Simulation summary

gaseous Ta(NEt2), name: (diethylamido)tantalum; ωB97M-V//ωB97X-D3(BJ) (remark: not checked against measurements; not a one-electron transition, so may not be a spectrum's first strong band); vertical ionization potential 6.62 eV
gaseous ZnF(OH), name: fluoro(hydroxo)zinc; B2GP-PLYP-D3(BJ)//ωB97X-D3(BJ) (remark: not checked against measurements); vertical ionization potential 11.71 eV; adiabatic ionisation potential (AIP) 11.40 eV; EA (vertical) 0.10 eV; adiabatic EA 0.51 eV; VDE of the anion 1.89 eV
gaseous TaFCl, name: chlorofluorotantalum; ωB97M-V//ωB97X-D3(BJ) (remark: not checked against measurements; a ground state's spin is unsure); vertical ionization potential 8.28 eV; adiabatic ionisation potential (AIP) 7.85 eV; EA (vertical) 1.58 eV; adiabatic EA 1.60 eV; VDE of the anion 1.66 eV
gaseous Al(vinyl)Cl2, name: dichloro(vinyl)aluminium; PBE0-D3(BJ)//ωB97X-D3(BJ) (remark: not checked against measurements); vertical ionization potential 10.60 eV; adiabatic ionisation potential (AIP) 9.69 eV; adiabatic EA 0.97 eV; VDE of the anion 2.04 eV
gaseous YF2, name: yttrium difluoride; PBE0-D3(BJ)//ωB97X-D3(BJ) (remark: not checked against measurements); vertical ionization potential 6.62 eV; EA (vertical) 1.08 eV; adiabatic EA 1.09 eV; VDE of the anion 1.16 eV
gaseous SnCl4(thf), name: tetrachloro(tetrahydrofuran)tin; ωB97M-V//ωB97X-D3(BJ) (remark: not checked against measurements); vertical ionization potential 10.91 eV; IE_ad (cation made up of loosely associated fragments) 9.46 eV; EA (vertical) 0.83 eV; adiabatic electron affinity (anion is a weakly bound complex of fragments) 2.17 eV; anion vertical detachment energy (anion consists of loosely bound fragments) 3.93 eV
gaseous In(NHMe), name: (methylamido)indium; ωB97M-V//ωB97X-D3(BJ) (remark: not checked against measurements); vertical ionization potential 7.89 eV; adiabatic ionisation potential (AIP) 7.25 eV
gaseous HfCp, name: (cyclopentadienyl)hafnium; CCSD(T)//ωB97X-D3(BJ) (remark: not checked against measurements; spin-contaminated); vertical ionization potential 6.20 eV; EA (vertical) 0.29 eV
gaseous OsH2, name: osmium dihydride; r2SCAN-D4//ωB97X-D3(BJ) (remark: not checked against measurements); vertical ionization potential 8.43 eV; adiabatic ionisation potential (AIP) 8.48 eV; EA (vertical) 0.80 eV; adiabatic EA 1.21 eV; VDE of the anion 2.18 eV
gaseous AlMe(OMe)2, name: dimethoxo(methyl)aluminium; CCSD(T)//ωB97X-D3(BJ) (remark: not checked against measurements); vertical ionization potential 10.39 eV; adiabatic ionisation potential (AIP) 9.68 eV
gaseous SnMe3(OSiMe3), name: trimethyl(trimethylsiloxo)tin; ωB97M-V//ωB97X-D3(BJ) (remark: not checked against measurements); vertical ionization potential 9.35 eV; adiabatic ionisation potential (AIP) 8.63 eV
gaseous SnCl3(SMe), name: trichloro(methanethiolato)tin; B2GP-PLYP-D3(BJ)//ωB97X-D3(BJ) (remark: not checked against measurements); vertical ionization potential 9.82 eV; adiabatic ionisation potential (AIP) 9.32 eV; EA (vertical) 0.95 eV; adiabatic EA 2.12 eV; VDE of the anion 3.40 eV
gaseous BHI2, name: diiodoborane; B2GP-PLYP-D3(BJ)//ωB97X-D3(BJ); vertical ionization potential 9.49 eV
gaseous TaF5, name: tantalum pentafluoride; ωB97M-V//ωB97X-D3(BJ) (remark: not checked against measurements); vertical ionization potential 15.13 eV; adiabatic ionisation potential (AIP) 13.36 eV; EA (vertical) 0.40 eV; adiabatic EA 1.20 eV; VDE of the anion 2.57 eV
gaseous Cu(nacnac)(CO), name: carbonyl(N,N'-dimethyl-2,4-pentanediiminato)copper; ωB97M-V//ωB97X-D3(BJ) (remark: not checked against measurements); vertical ionization potential 6.74 eV; adiabatic ionisation potential (AIP) 6.59 eV
gaseous V(OMe)4, name: tetramethoxovanadium; PBE0-D3(BJ)//ωB97X-D3(BJ) (remark: not checked against measurements); vertical ionization potential 7.53 eV; adiabatic ionisation potential (AIP) 6.86 eV; EA (vertical) 0.28 eV; adiabatic EA 1.19 eV; VDE of the anion 1.89 eV
gaseous SrCl, name: strontium monochloride; CCSD(T)//ωB97X-D3(BJ) (remark: not checked against measurements); vertical ionization potential 5.64 eV; adiabatic ionisation potential (AIP) 5.60 eV; EA (vertical) 1.17 eV; adiabatic EA 1.23 eV; VDE of the anion 1.24 eV
gaseous SiCl3(OiPr), name: trichloro(isopropoxy)silane; B2GP-PLYP-D3(BJ)//ωB97X-D3(BJ) (remark: not checked against measurements); vertical ionization potential 11.03 eV; adiabatic ionisation potential (AIP) 10.12 eV; adiabatic EA 0.29 eV; VDE of the anion 2.52 eV
gaseous GaCl3(PH3), name: trichloro(phosphine)gallium; CCSD(T)//ωB97X-D3(BJ) (remark: not checked against measurements); vertical ionization potential 11.05 eV; adiabatic electron affinity (anion is a weakly bound complex of fragments) 1.36 eV; anion vertical detachment energy (anion consists of loosely bound fragments) 3.36 eV
gaseous HfOBr, name: bromooxohafnium; PBE0-D3(BJ)//ωB97X-D3(BJ) (remark: not checked against measurements); vertical ionization potential 7.75 eV; adiabatic ionisation potential (AIP) 7.62 eV; EA (vertical) 1.77 eV; adiabatic EA 1.82 eV; VDE of the anion 1.94 eV
gaseous TiMe4, name: tetramethyltitanium; B2GP-PLYP-D3(BJ)//ωB97X-D3(BJ) (remark: not checked against measurements; an electronic state is unsure); vertical ionization potential 9.46 eV
gaseous Mo(NtBu)2H, name: bis(tert-butylimido)hydridomolybdenum; B2GP-PLYP-D3(BJ)//ωB97X-D3(BJ) (remark: not checked against measurements); vertical ionization potential 6.60 eV; adiabatic ionisation potential (AIP) 6.18 eV
gaseous Si(CF3)F, name: fluoro(trifluoromethyl)silicon; ωB97M-V//ωB97X-D3(BJ) (remark: not checked against measurements); vertical ionization potential 10.27 eV; adiabatic ionisation potential (AIP) 9.69 eV; EA (vertical) 1.07 eV; VDE of the anion 1.43 eV
gaseous ScCl2(NEtMe), name: dichloro(ethylmethylamido)scandium; r2SCAN-D4//ωB97X-D3(BJ) (remark: not checked against measurements); vertical ionization potential 8.56 eV; first adiabatic ionization energy (cation relaxes to a rearranged structure) 7.73 eV; EA (vertical) 0.91 eV; adiabatic EA 1.16 eV; VDE of the anion 1.33 eV